First-principles data

## rock salt GaN with Ca on 33.3% of the cation sites and Ta on 16.7% of the cation sites, stress-free, one quasi-random Ga24Ca16Ta8N48 cell
r2SCAN+rVV10 results
remark: this method missed its lab check
ΔE relative to wurtzite: 93.7 meV per formula unit

## β-Ga2O3, copper atom occupying a gallium lattice site (Cu_Ga), charge +1, spin 3/2, on the Ga site with 6 O at a mean 2.00 Å, about Cs symmetry, nucleus: O with 2 Ga at 1.84 to 1.94 Å and 1 Cu at 1.95 Å, 1.95 Å from the atom with the most spin, mean of 2 alike
PBEsol on HSE06 geometries results
remark: not a gapped ground state in this method
isotropic part of the ¹⁷O hyperfine tensor: -18.4 MHz
A_dip(¹⁷O) (A∥ = A_iso + 2A_dip): -9.18 MHz
nuclear quadrupole coupling constant of ¹⁷O: 6.08 MHz
site spin magnetisation (Voronoi-cell integration): 0.192 electrons

## nonpolar layered hexagonal AlN with its layers kept flat and 33.3% of its cation sites taken by Sc in unbroken chains along c, fully relaxed Al32Sc16N48 supercell
HSE06 on r2SCAN+rVV10 geometries results
remark: not checked against measurements
ΔE relative to wurtzite: 104.1 meV per formula unit

## amorphous In-Ga-Zn-O (In:Ga:Zn = 1:1:2), Ga atom (bonded to 4 O; 3.99 Å from the defect) at interstitial H (charge -1; as H on metal; nearest metals Zn at 1.6 Å, Zn at 1.9 Å, Zn at 2.6 Å, Ga at 2.8 Å and Zn at 3.2 Å)
r²SCAN results
remark: such values missed their lab check; a learned potential made the glass; usually not the lowest form at this charge; the sign means little, as η is near 1
⁷¹Ga C_Q: 10.8 MHz
EFG tensor asymmetry: 0.95

## Cl-terminated Si(100)-(2×1), one Cl per dimer atom, etch step H(g) → H (on its neighbour Si), with the surface's Si-Si parted (the first reaction of H• near the Si-Si back bond of (*Si)2(*SiCl)SiCl), 1.18 nm² supercell
r2SCAN+rVV10 results
remark: not checked against measurements
adsorption energy before reaction (negative if bound): -0.07 eV
E(product) − E(separated reactants): -1.01 eV

## the gas-phase reaction ScCp2(SH) → ScCp2 + SH
PBE0-D3(BJ) results
Sc-S bond distance to the departing ligand in the reactant complex: 2.441 angstrom
total Wiberg-Mayer bond order to the dissociating ligand: 0.89
relaxed bond stiffness (inverse compliance) of the bond being cleaved: 144 N/m
Bader charge of the leaving ligand in the reactant: -0.67 e
vertical bond dissociation energy, electronic energy only: 401 kJ/mol

## monoclinic HfO2, complex of a carbon atom occupying an oxygen lattice site and a carbon atom occupying an oxygen lattice site (C_O–C_O), charge +1, spin 1/2, on the O site with 3 Hf at a mean 2.08 Å and the O site with 3 Hf at a mean 2.08 Å, about C1 symmetry, nucleus: Hf with 6 O at 2.05 to 2.21 Å and 1 C at 2.36 Å, 2.36 Å from the atom with the most spin
PBEsol on HSE06 geometries results
site spin magnetisation (Voronoi-cell integration): 0.050 electrons

## low-density amorphous InGaZnO4 (4.75 g/cm³), Zn atom (neighbours O at 1.89, 2.02 and 2.11 Å; H at 1.75 Å; nearest metal Ga at 2.82 Å; 1.71 Å from the defect) at an O vacancy holding one H (charge 0; as H on metal; the missing O was bonded to 1 In, 1 Ga and 1 Zn; nearest metals Zn at 1.7 Å, Ga at 1.9 Å, In at 2.8 Å, Ga at 3.2 Å and Zn at 3.7 Å)
HSE06 on r2SCAN geometries results
remark: a learned potential made the glass; it may ionize in a larger cell; this form is never the stable one in HSE06
site-projected s spin magnetisation (PAW sphere): 0.016 electrons
p contribution to the atom's net spin in its projector augmented-wave (PAW) sphere: 0.015 electrons
on-site d spin population (PAW sphere): 0.004 electrons

## bimolecular gas-phase exchange TaF5 + SiH(CH3)3 → TaHF4 + SiF(CH3)3
ωB97X-D3(BJ) results
length of the reacting Ta–F bond in the first reactant: 1.85 angstrom
Mayer bond order (MBO) of the reactive Ta–F bond in the first reactant: 1.07
Hirshfeld charge q_Ta in reactant 1: 1.04 e
r(Si-H) for the reacting bond of reactant 2: 1.49 angstrom
Mayer bond order of the reacting Si-H bond in the second reactant: 0.94
silicon partial charge in reactant 2 (Hirshfeld scheme): 0.36 e

## reaction Mo((CH3)3CNH)((CH3)3CN)(NH2)* + H* → Mo((CH3)3CN)(NH2)* + (CH3)3CNH2* on Mo/N-terminated β-Mo2N(001)
optB88-vdW//rev-vdW-DF2 results
remark: this method puts whole depositions too far uphill; the program warned about an electronic state
reaction energy with each species adsorbed separately: 0.11 eV

## *AlH3F → *AlH3 + *F over Ru(0001)
rev-vdW-DF2 results
length of the breaking Al-F bond in the transition state: 2.69 angstrom
abs(ν_imag) at the TS, rigid slab: 76 1/cm
total net Bader charge of the adsorbed species in the TS geometry: -0.11 e
change in forward activation energy on including zero-point energy: -0.05 eV

## a-Si3N4 with 4.3 NH2/nm² and 4.3 NH/nm², HfI4 adsorbed on a full inhibitor layer of acetylacetone (enol) (bound by Hacac + NH2* → C5H7O2* + NH3; 3.4 per nm²), less one molecule per cell,, surface cell area 1.16 nm²
rev-vdW-DF2//r2SCAN+rVV10 results
remark: not checked against measurements; one patch of a glass that a learned potential made; the slab has a lower form
adsorption energy for molecular (undissociated) adsorption, negative if favorable: -1.44 eV